Simulation summary

formula & symmetry & case & theory & remark & result \\
\hline
Au2Ca & Imma & (011)-oriented single crystal, current direction [100], completely diffuse boundary scattering at the surfaces & r2SCAN + a Boltzmann size-effect model & not checked against measurements; its bulk resistivity comes from a calculation that missed its lab check & square-wire resistivity at 295 K (5 nm wide) 28.6 μΩ cm; square-wire resistivity at 295 K (10 nm wide) 19.3 μΩ cm; square-wire resistivity at 295 K (20 nm wide) 14.5 μΩ cm \\
AlLu2Ni2 & Immm & (100)-oriented single crystal, current direction [010], completely diffuse boundary scattering at the surfaces & r2SCAN + a Boltzmann size-effect model & not checked against measurements; its bulk resistivity comes from a calculation that missed its lab check & square-wire resistivity at 295 K (5 nm wide) 116 μΩ cm; square-wire resistivity at 295 K (10 nm wide) 79.6 μΩ cm; square-wire resistivity at 295 K (20 nm wide) 61.1 μΩ cm \\
B4Co2Mo & Immm & (001)-oriented single crystal, current direction [100], completely diffuse boundary scattering at the surfaces & r2SCAN + a Boltzmann size-effect model & not checked against measurements; its bulk resistivity comes from a calculation that missed its lab check & square-wire resistivity at 295 K (5 nm wide) 37.9 μΩ cm; square-wire resistivity at 295 K (10 nm wide) 24.3 μΩ cm; square-wire resistivity at 295 K (20 nm wide) 17.2 μΩ cm \\
Ni3Sn4 & C2/m & single-crystalline, specularity parameter p = 0, average over crystal orientations & RPBE + a Boltzmann size-effect model & not checked against measurements; its bulk resistivity comes from a calculation that missed its lab check & square-wire resistivity at 295 K (5 nm wide) 52.4 μΩ cm; square-wire resistivity at 295 K (10 nm wide) 34.9 μΩ cm; square-wire resistivity at 295 K (20 nm wide) 26.1 μΩ cm; square-wire resistivity at 295 K (50 nm wide) 21.0 μΩ cm \\
Cu2LaSi2 & I4/mmm & single-crystalline, specularity parameter p = 0, average over crystal orientations & RPBE + a Boltzmann size-effect model & not checked against measurements; its bulk resistivity comes from a calculation that missed its lab check & square-wire resistivity at 295 K (5 nm wide) 43.7 μΩ cm; square-wire resistivity at 295 K (10 nm wide) 27.9 μΩ cm; square-wire resistivity at 295 K (20 nm wide) 19.9 μΩ cm; square-wire resistivity at 295 K (50 nm wide) 15.2 μΩ cm \\
Ca2CdPt2 & Immm & (111)-oriented single crystal, current direction [1-10], completely diffuse boundary scattering at the surfaces & r2SCAN + a Boltzmann size-effect model & not checked against measurements; its bulk resistivity comes from a calculation that missed its lab check & square-wire resistivity at 295 K (5 nm wide) 35.4 μΩ cm; square-wire resistivity at 295 K (10 nm wide) 22.7 μΩ cm; square-wire resistivity at 295 K (20 nm wide) 16.1 μΩ cm \\